First-principles data

amorphous oxide of Ga and Zn in the atomic ratio 2:1, O atom (bonded to 3 Ga and 1 Zn; to 2 Ga and 1 Zn without the defect; 3.80 Å from the defect) at an O vacancy holding two H (charge 0; as two H on metals; the missing O was bonded to 2 Ga and 1 Zn; nearest metals Ga at 2.0 Å, Zn at 2.0 Å, Ga at 2.3 Å, Ga at 3.2 Å and Ga at 3.2 Å) by r²SCAN (remark: not checked against measurements; a learned potential made the glass; with the core hole its sign may differ) -> ΔE_B(O 1s, initial state) with respect to the pristine-film O average 0.21 eV, O 1s binding energy shift without final-state effects, relative to the same atom in the absence of the defect 0.59 eV
amorphous In-Ga-Zn oxide (In:Ga:Zn = 2:1:2), O atom (bonded to 1 In and 2 Zn; to 2 In and 2 Zn without the defect; 3.03 Å from the defect) at interstitial H (charge -1; as H on metal; nearest metals Zn at 1.6 Å, In at 1.9 Å, Ga at 3.4 Å, Zn at 3.5 Å and Zn at 3.5 Å) by HSE06 on r2SCAN geometries (remark: such values missed their lab check; a learned potential made the glass; usually not the lowest form at this charge; the sign means little, as η is near 1) -> electric quadrupole coupling constant C_Q of the O-17 nucleus 4.05 MHz
substitutional nitrogen impurity (N_O) in an amorphous oxide of In and Zn in the atomic ratio 1:2, nearest neighbors of the original O atom: Zn (2.00 Å), In (2.08 Å), Zn (2.09 Å), In (2.09 Å), E_F = E_C, vs. ½N2 and ½O2 by HSE06 (relaxed in HSE06) (remark: a learned potential made the glass; not checked against measurements, and a related check on crystals missed; one site in one model; may include the glass's own relaxation; a lower form of another sort isn't counted) -> ΔE_f (charge -1) 4.01 eV
amorphous In-Ga oxide (In:Ga = 1:1), O atom (bonded to 3 Ga; 3.24 Å from the defect) at an O vacancy with one H 3.2 Å away (charge -1; as H on metal; the missing O was bonded to 3 In and 1 Ga; the metals nearest to the vacant site are Ga at 1.7 Å, In at 1.8 Å, In at 2.5 Å, Ga at 3.6 Å and Ga at 3.7 Å) by HSE06 on r2SCAN geometries (remark: such values missed their lab check; a learned potential made the glass; metals trap two of the electrons, and in HSE06 such forms are almost never as stable as charge +1) -> electric quadrupole coupling constant C_Q of the O-17 nucleus 5.16 MHz
Ga2O3 (amorphous), O atom (bonded to 3 Ga at 1.84 to 2.10 Å), quenched, defect-free, sample ID 8 by LAK on r2SCAN geometries (remark: such values missed their lab check; a learned potential made the glass) -> electric quadrupole coupling constant C_Q of the O-17 nucleus 4.83 MHz
elemental rhodium (space group Fm-3m, cubic), decohesion at a (111) layer of tin atoms substituting for rhodium, 4.0 Sn atoms/nm² (1 per 4 primitive surface cells), charge-neutral supercell, cleaved between atomic layers 2.19 Å apart by r²SCAN -> cleavage stress σ at an opening of 0.25 Å (unrelaxed) 25.8 GPa, cleavage stress σ at an opening of 0.45 Å (unrelaxed) 30.0 GPa, cleavage stress σ at an opening of 0.65 Å (unrelaxed) 28.0 GPa, cleavage stress σ at an opening of 0.9 Å (unrelaxed) 22.8 GPa, cleavage stress σ at an opening of 1.4 Å (unrelaxed) 12.7 GPa, cleavage stress σ at an opening of 2.2 Å (unrelaxed) 4.20 GPa
hydroxylated α-Al2O3(0001), with 15.3 bridging OH per nm², ordered monolayer of the silanetriol C11H27NO3Si (O-H* + R-Si(OH)3 → O-Si(OH)2R* + H2O, R = 11-aminoundecyl) by rev-vdW-DF2 (remark: this kind of calculation missed its lab check; the silanes aren't cross-linked) -> optimal packing density in terms of energy per molecule, comparing 3.41 and 5.11 3.41 molecules/nm²
pristine Ge(001)(2×1), band of the antisymmetric As-H stretch of AsH2 bonded to Ge (one mode per cell) at the reacting site after the step AsH3(g) → AsH2* + H* (at the two atoms of one dimer (bare Ge and bare Ge)), in-plane cell area of 2.6 nm² by r2SCAN+rVV10 (remark: not checked against measurements; the product may have lower forms) -> infrared intensity I_⊥ (per cell, field perpendicular to the surface plane) 4.4 km/mol
single Au atom adsorbed on the Ir(111) surface at a biaxial tensile strain of 1.5% by transition-state theory on RPBE with r2SCAN+rVV10's prefactor (remark: not checked against measurements) -> hop frequency per pathway in the easiest direction at 25 °C 4.3e+09 s⁻¹, hop frequency per pathway in the easiest direction at 100 °C 1.3e+10 s⁻¹, hop frequency per pathway in the easiest direction at 250 °C 4.9e+10 s⁻¹
amorphous In-Ga-Zn oxide (In:Ga:Zn = 4:2:3), O atom (bonded to 3 In and 1 Zn; 3.17 Å from the defect) at an O vacancy holding one H (charge -1; as H on metal; the missing O was bonded to 1 In, 1 Ga and 2 Zn; nearest metals Ga at 1.7 Å, Zn at 1.9 Å, Zn at 1.9 Å, In at 2.6 Å and Ga at 3.2 Å) by r²SCAN (remark: not checked against measurements; a learned potential made the glass; metals trap two of the electrons, and in HSE06 such forms are almost never as stable as charge +1; without the cell's charged background, about 0.2 eV higher per unit of positive charge; with the core hole its sign may differ) -> ΔE_B(O 1s, initial state) with respect to the pristine-film O average 0.07 eV, O 1s binding energy shift without final-state effects, relative to the same atom in the absence of the defect -0.08 eV
hydroxylated anatase TiO2(001) with 4.7 terminal OH/nm², reaction O-H* + (O)2Ti(NMe2)2* → (O)3Ti(NMe2)* + HNMe2 (later ligand exchange; following O-H* + Ti(NMe2)4 → O-Ti(NMe2)3* + HNMe2 and then O-H* + O-Ti(NMe2)3* → (O)2Ti(NMe2)2* + HNMe2; the grafted Ti is bonded to two O of the surface), A = 1.28 nm² per surface cell by r2SCAN+rVV10 (remark: the proton has already passed before the step; the starting fragment isn't quite the equation's) -> ΔZPE of the activation barrier (from an intermediate) -0.04 eV
bare m-HfO2(001) surface, surface Hf atom (bonded to 6 O; 0.7 Å below the adsorbate-free surface's top heavy atom) beside intact adsorbed Mo(CO)6, at a coverage of 0.95/nm² by r2SCAN ΔSCF on r2SCAN+rVV10 geometries (remark: its lab check passed, but had no case like this; the surface is metastable, as it has a lower form; its calibration, in a metal, may not carry over; a bond of the surface opens; less sure for a transition metal in a compound) -> Hf 4f7/2 binding energy (referenced to the vacuum level of the adsorbate-free surface, calibrated to one measured line) 21.64 eV
an extra Sn atom in hydrogenated amorphous silicon carbonitride (SiCN:H) with 21% H, charge +1, Fermi level at mid-gap, mean over cells' lowest sites by r2SCAN+rVV10 on r2SCAN geometries (remark: not checked against measurements; the glass is a bond-switching model; the guest binds to a flaw of the glass in some cells; the glass settled further in some cells; charge or spin leaves the guest in some cells) -> solution energy with bulk tin as the reference state 2.21 eV, E_sol (ref. free Sn atom) -1.18 eV
β-trisilicon tetranitride (space group P6_3/m, hexagonal), mercury-for-silicon substitution, charge +1, spin 3/2, about C1 symmetry, nucleus: Si with 4 N at 1.71 to 1.74 Å, 1.74 Å from the atom with the most spin, the higher in isotropic coupling's size of 2 such by DD-PBE0 on HSE06 geometries (remark: the ground state is unsure) -> ∫(ρ↑ − ρ↓) dV over the atom's Voronoi cell 0.000 electrons
NiSi(010) (clean surface, Pnma indexing, b = shortest axis), Ga atom (bonded to 3 Cl, and to Si of the surface) of intact adsorbed GaCl3, at a coverage of 0.89/nm² by r2SCAN on r2SCAN+rVV10 geometries (remark: the thin slab distorts; the surface is metastable, as it has a lower form; partly dissociated, with a bond stretched by over 18%; at best metastable, as a reacted form is lower) -> Bader charge on Ga in the ground state 1.03 e, Bader charge on Ga in the core-hole state, including the charge of the hole 1.01 e, core-hole-induced increase in the adsorbate's Bader electron count (overestimates CT) 0.90
reaction H2* → 2 H* on Ru(10-15) precovered with 1.2 cymene per nm², 1.69 nm² cell, cymene: p-cymene by RPBE//rev-vdW-DF2 (remark: the clean surface's value is doubtful; the clean surface's cell may differ in width) -> ΔE_TS relative to the clean surface (gas-phase reference for both) -0.13 eV